- ScGaAlN$_3$ [I4mm]: PET-OMat-S (machine-learned potential) heat of formation -1.01 eV/atom
- NbRhPtPd [I$\bar{4}$m2]: GGA-PBEsol density of states within about 0.2 eV of the Fermi energy 0.663 states/eV per atom, mean Fermi velocity ⟨v$_F$⟩ 3.595 10⁵ m/s, G$_{Hill}$ 115.6 GPa, Young's modulus E in the Hill approximation 302.5 GPa, elastic stiffness constant C$_{11}$ 353.9 GPa, elastic stiffness constant C$_{12}$ 217.2 GPa